First-principles data

With rev-vdW-DF2, we obtain for an ordered monolayer of the phosphonic acid C12H27O3P (R-PO(OH)2 → RPO3H* + H*, R = dodecyl, H* on a surface anion) on uncoated rutile-phase SnO₂(110) (2.33 molecules per nm², 1 per cell) (remark: sensitive to the slab's thickness; protons moved, so the layer isn't quite the equation's product) a no. of gauche bonds in tails of 0 per cell, an average number of bonds to the surface of 2 per molecule and an average length of the bonds between the molecule's oxygen and surface tin of 2.06 angstrom.